Calculated properties

With PBEsol+D3(BJ)+SOC, we obtain for AgCuAl (space group Imm2) (at p = 1.5 GPa) an electronic DOS in a window of about ±0.2 eV centered on the Fermi energy of 0.222 states/eV per atom and a mean carrier speed at the Fermi energy of 10.96 10⁵ m/s.
With AM05, we obtain for vanadium dioxide(B) a magnetization M of 0.33 μ_B/atom.